Calculated properties

crystal; symmetry; functional; remark; ΔHf [eV per atom]
HfZr4Zn; P4/mmm; MACE-MPA-0 (machine-learned potential); -; -0.07
CrNb; Pm-3m, No. 221; rVV10; -; 0.04
Cu4NbRu; F-43m, No. 216; HSE06 hybrid DFT; -; 0.04
Mg4SnSeS2Te2; Pm; SevenNet-0 (machine-learned potential); -; -0.93
Fe4Ni5Pd; Pmmm, No. 47; DFT-LDA; doubtful: it includes the strain energy of another functional's geometry; 0.01
Hf2Mg3N6Zr; C2/m, No. 12; DFT (PBEsol); -; -1.60
Bi2Ca5O2; P4/mmm, No. 123; DFT-LDA; doubtful: it includes the strain energy of another functional's geometry; -1.98
Ni4Pt5; C2/m, No. 12; MACE-MPA-0 (machine-learned potential); -; -0.07